First-principles data

According to r²SCAN, MgZnO2 (Pmc21) with Hf on 6.25% of the Mg sites (1.3×10²¹ cm⁻³) (ordered alloy, periodic array of neutral dopants, at the undoped r2SCAN lattice, no spin-orbit coupling) (remark: the same calculation in HSE06 missed its lab check) has a theoretical change in the band gap (undoped host with as many electrons in jellium) of -0.061 eV, a rise of the absorption edge (undoped host with as many electrons in jellium) of 1.540 eV, an optical effective mass (undoped host with as many electrons in jellium) of 0.599 m_e and a unscreened plasma energy (undoped host with as many electrons in jellium) of 2.47 eV.
According to r²SCAN, CdTe (F-43m) with Li on 6.25% of the Cd sites (9.0×10²⁰ cm⁻³) (periodic array of neutral dopants, at the undoped r2SCAN+rVV10 lattice, no spin-orbit coupling) (remark: the same calculation in HSE06 missed its lab check) has a theoretical change in the band gap (undoped host with as many holes in jellium) of 0.028 eV, a rise of the absorption edge (undoped host with as many holes in jellium) of 0.413 eV, an optical effective mass (undoped host with as many holes in jellium) of 0.644 m_e and a unscreened plasma energy (undoped host with as many holes in jellium) of 1.39 eV.
At the r²SCAN level, bulk InSb (F-43m) in which 6.25% of the indium sites are occupied by tin (impurity density 9.0×10²⁰ cm⁻³) (periodically repeated neutral impurity, at the pure host's r2SCAN+rVV10 lattice constants, SOC not included) (remark: the same calculation in HSE06 missed its lab check) shows a theoretical change in the band gap (undoped host with as many electrons in jellium) of -0.004 eV.
According to HSE06 on r2SCAN geometries, heavily zinc-doped GaAlAs2 (P-4m2) with 12.5% gallium-site substitution (1.4×10²¹ cm⁻³) (ordered alloy, neutral dopants in a periodic supercell, undoped r2SCAN lattice parameters, without SOC) (remark: this method missed its lab check) has a theoretical change in the band gap (undoped host with as many holes in jellium) of -0.009 eV, a rise of the absorption edge (undoped host with as many holes in jellium) of 0.376 eV, an optical effective mass (undoped host with as many holes in jellium) of 0.494 m_e and a unscreened plasma energy (undoped host with as many holes in jellium) of 1.95 eV.